compound; space group; method; result
Zr₃RuCu₂; P4/mmm, tetragonal; r²SCAN; "ε1 at 633 nm -2.7; Im(ε) at 633 nm 20"
Ca6O5F; C2/m; r²SCAN; elastic tensor component C46 7.9 GPa
FeZrF₆; Immm, orthorhombic; r2SCAN+U; "DOS effective mass md* of the conduction band 9.6 m_e; NC (300 K) 7.4e+20 cm⁻³; energy distance to the next-lowest conduction band with the same spin orientation 0.02 eV; hole effective mass 28 m_e; valence-band density-of-states effective mass 16 m_e; effective density of states at the valence band edge at 300 K 1.7e+21 cm⁻³"
LaCu₄Ge₂; Cmmm, orthorhombic; r²SCAN; "Im ε_inter at ħω = 0.5 eV 39; Im ε_inter at ħω = 0.75 eV 30; Im ε_inter at ħω = 1 eV 25; Im ε_inter at ħω = 1.25 eV 16; Im ε_inter at ħω = 1.5 eV 16; Im ε_inter at ħω = 2 eV 14"
TiRuCl6; P31m; r2SCAN+U+rVV10; energy separation ΔE to the next valence band 0.00 eV
TaNb₄B₆; Cmmm, orthorhombic; r²SCAN; "Ta 5d PDOS at EF (states/eV/Ta atom) 0.41; Nb 4d PDOS at EF (states/eV/Nb atom) 0.50; B 2p PDOS at EF (states/eV/B atom) 0.063"
URhGe; Pnma, orthorhombic; r²SCAN; "n(U 6d) per atom summed over filled states 2.7; centre of gravity of the occupied U 6d states with respect to the Fermi energy -3.03 eV; n(U 5f) per atom summed over filled states 2.9; centre of gravity of the occupied U 5f states with respect to the Fermi energy -0.78 eV; n(Rh 4d) per atom summed over filled states 8.2; centre of gravity of the occupied Rh 4d states with respect to the Fermi energy -2.92 eV"
Y₆Se₃S₂; C2/m, monoclinic; r²SCAN; "nearest-neighbour Y–S distance 2.72 Å; nearest-neighbour Y–Se distance 2.86 Å"